Calculated properties

| compound | case | functional | remark | electronic energy difference E(doublet) − E(quartet) [eV] |
|---|---|---|---|---|
| gaseous MoCl3(NCMe) | name: (acetonitrile)trichloromolybdenum | B2GP-PLYP-D3(BJ)//ωB97X-D3(BJ) | - | 0.30 |
| gaseous RhHF2⁺ | quartet, cation of: difluorohydridorhodium | r2SCAN-D4//ωB97X-D3(BJ) | - | 0.56 |
| gaseous RuMe2⁻ | quartet, anion of: dimethylruthenium | B2GP-PLYP-D3(BJ)//ωB97X-D3(BJ) | a ground state's spin is unsure | 0.37 |
| gaseous Co(OAc)⁻ | quartet, rearranged, anion of: (acetato)cobalt | r2SCAN-D4//ωB97X-D3(BJ) | the doublet is spin-contaminated, so the true gap may differ much | 0.55 |
| gaseous Cr(CO)2⁻ | quartet, anion of: dicarbonylchromium | PBE0-D3(BJ)//ωB97X-D3(BJ) | the doublet is spin-contaminated, so the true gap may differ much; a ground state's spin is unsure | 0.35 |
| gaseous Nb(NMe2)2 | name: bis(dimethylamido)niobium | ωB97M-V//ωB97X-D3(BJ) | the doublet is spin-contaminated, so the true gap may differ much | 0.22 |
| gaseous Nb(OH)2 | name: dihydroxoniobium | PBE0-D3(BJ)//ωB97X-D3(BJ) | the doublet is spin-contaminated, so the true gap may differ much | 0.58 |
| gaseous W(NtBu)⁻ | quartet, anion of: (tert-butylimido)tungsten | B2GP-PLYP-D3(BJ)//ωB97X-D3(BJ) | the doublet is spin-contaminated, so the true gap may differ much | 0.18 |
| gaseous CoH(CO)⁺ | quartet, cation of: carbonylhydridocobalt | ωB97M-V//ωB97X-D3(BJ) | a ground state's spin is unsure | 0.17 |
| gaseous FeI2(CO)2⁺ | quartet, rearranged, cation of: dicarbonyldiiodoiron | r2SCAN-D4//ωB97X-D3(BJ) | the doublet is spin-contaminated, so the true gap may differ much | 0.23 |
| gaseous MoCp(allyl)⁺ | quartet, cation of: (allyl)(cyclopentadienyl)molybdenum | B2GP-PLYP-D3(BJ)//ωB97X-D3(BJ) | a ground state's spin is unsure | -0.11 |
| gaseous FeCl2(CO)2⁻ | quartet, anion of: dicarbonyldichloroiron | B2GP-PLYP-D3(BJ)//ωB97X-D3(BJ) | spin-contaminated | 0.69 |
| gaseous ZrCpF⁻ | quartet, anion of: (cyclopentadienyl)fluorozirconium | r2SCAN-D4//ωB97X-D3(BJ) | a ground state's spin is unsure | 0.10 |
| gaseous MoCpBr⁺ | quartet, cation of: bromo(cyclopentadienyl)molybdenum | B2GP-PLYP-D3(BJ)//ωB97X-D3(BJ) | the doublet is spin-contaminated, so the true gap may differ much | 0.57 |
| gaseous NiFCl⁺ | quartet, cation of: chlorofluoronickel | PBE0-D3(BJ)//ωB97X-D3(BJ) | the doublet is spin-contaminated, so the true gap may differ much; a ground state's spin is unsure | 0.25 |
| gaseous ReOF⁺ | quartet, cation of: fluorooxorhenium | B2GP-PLYP-D3(BJ)//ωB97X-D3(BJ) | the doublet is spin-contaminated, so the true gap may differ much | 0.34 |